Simulation summary

* InGaZnO₄ in a low-density amorphous state at 5.24 g/cm³, Ga atom (bonded to 5 O; 3.88 Å from the defect) at an O vacancy holding one H (charge -1; as H on metal; the missing O was bonded to 1 In, 1 Ga and 1 Zn; nearest metals Zn at 1.6 Å, Ga at 2.1 Å, In at 2.7 Å, In at 3.6 Å and In at 3.7 Å): LAK on r2SCAN geometries (remark: such values missed their lab check; a learned potential made the glass; metals trap two of the electrons, and in HSE06 such forms are almost never as stable as charge +1; includes a lasting rearrangement of the glass) nuclear quadrupole coupling constant C_Q of ⁷¹Ga -9.1 MHz